According to r²SCAN, an O atom (bonded to 2 Ga and 1 Zn at 1.78 to 2.01 Å) in amorphous InGaZnO4 of low density (5.53 g/cm³) (defect-free, quenched sample 5) (remark: such values missed their lab check; a learned potential made the glass) has a ¹⁷O quadrupole coupling constant (C_Q) of 5.58 MHz and an EFG asymmetry parameter η of 0.30.